- Ca1 Cl1 In1 O2(100) (C2/m), 21.6 Å thick: vdW-DF-cx E_vac − E_CBM 4.49 eV
- FeSn2 (Fmmm), Pb substituting for Fe, 1 in 12: GGA-PBEsol (remark: doubtful) substitution energy 2.56 eV
- Ca8Sb5P (I-4), neutral Ca vacancy (site 2 of 2), 28-atom cell: r²SCAN N(E) within ~0.4 eV of EF 0.341 states/eV per atom
- Ag1 S1 Se1 Y1 (P21): GGA-PBEsol (remark: without LO-TO splitting) highest phonon wavenumber at q = 0 (without LO–TO splitting) 290 cm^-1
- Nb2TaAu2 (Fmmm): PET-MAD-S 1.6 (machine-learned potential) average volume per atom 17.7 Å3/atom
- Ge1 Ir2 Mg4 Si1 (P-6m2): PET-OMat-S (machine-learned potential) elastic modulus C44 65.36 GPa, Hill-averaged Poisson ratio 0.247, polycrystalline longitudinal elastic wave velocity vl 5.164 km s⁻¹, aggregate shear-wave velocity VS 2.994 km s⁻¹, Debye temperature from elastic wave velocities 382.4 K
- Mn4 Ti1 V5(110) (P4/mmm), 8.1 Å thick: GGA-PBEsol N(E) within ~0.2 eV of EF 0.955 states/eV per atom
- Ge3 Pb1 S1 Se1 Te2 (Cm): GGA-PBEsol mean nearest-neighbour (NN) distance of selenium for a coordination number of 6 2.956 Å, mean nearest-neighbour (NN) distance of tellurium for a coordination number of 6 3.014 Å
- Ca1 N3 Ti2(010) (Immm), 4.1 Å thick: PBEsol+DMFT maximum long-time d-shell magnetic moment in the paramagnetic phase 0.206 μB, maximum short-time (τ = 0) d-shell moment 1.382 μB, quasi-particle mass in units of the bare band mass 1.302
- Cu13 Pd2 (P-1), Pd-site Pt (PtPd), 1 out of 4: r²SCAN cell length a 5.704 Å, b lattice parameter 5.789 Å, lattice constant c 6.289 Å, doped-site bond distance d_avg, averaged over the 12 nearest neighbours 2.601 Å, relative change in volume per atom 0.189 %
- Pd3 Se2 (R3), Se-site S (SSe), 1 out of 14: r2SCAN+SOC N(E) within ~0.4 eV of EF 0.382 states/eV per atom
- HfTi2C2N (P3m1): rev-vdW-DF2 (remark: doubtful: it includes the strain energy of another functional's geometry) formation enthalpy -1.38 eV/atom
- Al2 As1 Ga1 In1 P3 (Pm): PET-OMat-S (machine-learned potential) bulk modulus 70 GPa
- MgCd2Zn2S5 (Imm2): GGA-PBEsol electron effective mass m* 0.17 m_e
- In7 P5 Sb2 (P1), In-site Sn (SnIn) (site 1 of 7), 1 out of 14: r2SCAN+rVV10+SOC calculated E_LUMO − E_HOMO 0.000 eV
- Al3 Mn1, (100) thin film, about 9 Å thick, with gallium in place of the outermost aluminum: HISS N(E) within ~0.2 eV of EF 0.271 states/eV per atom, spin polarization near the Fermi level 13.41 %, largest local magnetic moment (spin contribution) 3.989 μB